We ran DFT (r2SCAN) on LiCuBe₆Al (space group P3m1) and found that its E_form is -0.07 eV/atom. We ran r2SCAN, quasi-harmonic to first order on PKU-5 (Al4B6O15) and found that its r²SCAN orientation-averaged coefficient of linear thermal expansion at room temperature is 4.1 ×10⁻⁶ K⁻¹, its r²SCAN mean coefficient of linear thermal expansion (CLTE) between 300 and 1000 K is 5.9 ×10⁻⁶ K⁻¹, its thermodynamic Gruneisen parameter γth at room temperature from the r2SCAN meta-GGA is 0.54 and its r2SCAN thermal pressure coefficient at room temperature is 1.24 MPa/K. When SrCrO4 (space group P21/c) is calculated with DFT (r2SCAN), the calculated density is 3.94 g cm⁻³, the E_compound − E_competing phases is -164 meV atom⁻¹ and the energy of cohesion is 5.33 eV/atom. In experiments on it, the density is 3.75 g/cm³ (powder). We ran DFT (r2SCAN) on Dy3Cu3Sb4 (space group I-43d) and found that its E_form is -0.84 eV/atom. We ran strained cells' stresses (r2SCAN) on Y₃GaTe₆ (space group Cmc2₁) (temperature: 900, bands: hse06, carriers: holes, doping: 19) and found that its P-wave modulus M as provided to AMSET is 71 GPa. We ran r2SCAN+rVV10 on PbHg₂Te₄ (space group I-4) and found that its calculated density is 7.57 g cm⁻³, its E_compound − E_competing phases is 126 meV atom⁻¹, its energy of cohesion is 2.19 eV/atom and its N(EF) is 0.03 per eV per atom. When Sc₃S₄(100) (space group Cmmm) is calculated with DFT (r2SCAN), the γ_surf is 0.63 J/m². We ran DFT (r2SCAN) on NiCu₂Al₆(101) (space group I4/mmm) (spin polarisation off) and found that its γ_surf is 1.57 J/m². We ran r2SCAN+rVV10 on CeNI (space group P4/nmm) and found that its net magnetic moment μ is 0.00 μB/atom. We ran DFT-PBEsol on Ca₃MgPd₃ (space group Cmcm) and found that its calculated density is 4.92 g cm⁻³, its E_compound − E_competing phases is 2 meV atom⁻¹ and its N(EF) is 0.39 per eV per atom. When rock-salt MgS (space group Fm-3m) is calculated with hybrid DFT (HSE06), the calculated minimum direct band gap is 4.89 eV. When Be3SiAs2Se2 (space group Pmc21) is calculated with TASK, the excess of the minimum direct energy gap over Eg (DFT, TASK functional) is 0.02 eV. When GeTe₂Se₂S₆O₁₈F₆ (space group P-1) is calculated with HSE06+D3, the calculated minimum direct band gap is 2.11 eV, the calculated density is 3.08 g cm⁻³ and the E_compound − E_competing phases is 25 meV atom⁻¹. We ran PBE0 on BeCl₂ (space group Pa-3) (remark: without LO-TO splitting) and found that its highest phonon wavenumber at q = 0 (without LO–TO splitting) is 658 cm^-1. We ran DFT (r2SCAN) on CaDy₃Ni₆P₆O₂ (space group P4mm) and found that its bulk modulus B is 126 GPa. When Zn8Al16O31 (space group R3m) is calculated with DFT (r2SCAN), the net magnetic moment μ is 0.00 μB/atom.